DFT results

Within ωB97M-V/SMD//B3LYP-D4 with no outer waters, aqueous [Se(OH)3]⁺ (trigonal pyramidal, singlet) is found to have a q_IAO(Se) of 1.90 e, an average intrinsic atomic orbital (IAO) charge per OH ligand of -0.30 e and a max q_IAO(H) of 0.450 e.